Computed values

HSE06 run on Ni2CuSn (P63/mmc, #194) finished: mean density of states in a window of roughly ±0.2 eV centred on EF = 0.397 states/eV per atom
SevenNet-0 (machine-learned potential) run on Cd6TiO8 (Fm-3m, #225) (remark: without LO-TO splitting) finished: maximum zone-center phonon frequency (no LO-TO splitting) = 533 cm^-1
r2SCAN+D4 run on BaMgS2O8 (R-3, #148) finished: lowest zone-centre optic mode frequency (negative when imaginary) = 101.6 cm^-1, average ε∞ = 2.654, long-wavelength refractive index n∞ averaged over polarisation directions = 1.629, double refraction (ne − no) = -0.030
r2SCAN+D3(BJ) run on NbS2F2 (P-1), at 1 GPa finished: lattice parameter a = 5.274 Å, lattice parameter b = 5.832 Å, c = 6.601 Å, density = 4.024 g cm⁻³, average distance from each atom to its closest neighbor = 2.073 Å, minimum first-shell distance around Nb = 2.110 Å